According to DFT-PBEsol, the (110) surface of tetragonal RhTa₂Zr₂ (I4/mmm) (4.7 Å thick layer) has a specific surface energy of 2.12 J/m2.